Calculated properties

* LiMgInO3 [No. 44]: HSE06 computed minimum direct band gap 4.507 eV
* HgCd3STe3 [No. 38]: HSEsol computed minimum direct band gap 0.415 eV